First-principles data

Calculations on a Zn atom (bonded to 3 O; to 4 O without the defect; 2.49 Å from the defect) at an O vacancy holding one H (charge +1; as H on metal; the missing O was bonded to 2 In and 2 Zn; nearest metals Zn at 2.0 Å, In at 2.2 Å, In at 2.2 Å, Zn at 2.5 Å and Zn at 3.5 Å) in non-crystalline In–Ga–Zn oxide with [In]:[Ga]:[Zn] = 2:1:1 with r2SCAN (remark: such values missed their lab check; a learned potential made the glass) yield a ⁶⁷Zn C_Q of 58.5 MHz and a η (EFG) of 0.07.
Calculations on a Zn atom (bonded to 4 O; 2.92 Å from the defect) at interstitial H (charge -1; as a hydroxyl; nearest metals Zn at 2.5 Å, Ga at 2.6 Å, Zn at 2.6 Å, Zn at 2.6 Å and In at 2.7 Å) in non-crystalline In–Ga–Zn oxide with [In]:[Ga]:[Zn] = 3:1:2 with HSE06 on r2SCAN geometries (remark: such values missed their lab check; a learned potential made the glass; it may ionize in a larger cell; metals trap two of the electrons, and in HSE06 such forms are almost never as stable as charge +1; includes a lasting rearrangement of the glass) yield a ⁶⁷Zn C_Q of 27.9 MHz.